compound  space group  case  theory  remark  result
NbMo₄PtAl₂  Pm  -  PET-OMAD-S (machine-learned potential)  -  lowest ω_opt(Γ) (< 0 if imaginary) 79.92 cm⁻¹
Zr₂MnCu  Immm  (001) biaxial strain, ε = +3%  DFT (LDA)  -  calculated band gap 0.00 eV
Lu₄ScGa₅  P4/mmm  -  DFT (r2SCAN)  -  average DOS within approximately ±0.2 eV of the Fermi level 0.423 states/eV per atom
TaMoIr2Co4  Amm2  -  SevenNet-0 (machine-learned potential)  -  ΔEf -0.25 eV atom⁻¹
VCu₃  Pm3̄m  in the unit cell of VIr₃  DFT-PBEsol  -  calculated band gap 0.00 eV
Pd₉AgBi₂  P4/mmm  pressure: 6 GPa  DFT (r2SCAN)  -  lattice parameter a 4.008 Å; c 11.96 Å; volumetric mass density 12.82 g/cc; mean distance to the closest neighbouring atom 2.792 Å; shortest bond length from Bi to its first coordination sphere 2.788 Å; maximum first-shell bond length around bismuth 2.915 Å
NpAl3  Pm-3m  -  SevenNet-0 (machine-learned potential)  not the ground state; without LO-TO splitting  highest phonon wavenumber at q = 0 (without LO–TO splitting) 214 cm⁻¹
C₆H₁₈B₃Cl₆N₃Pb₃  R3c  -  HSE06+D3(BJ)  -  bulk modulus K 12 GPa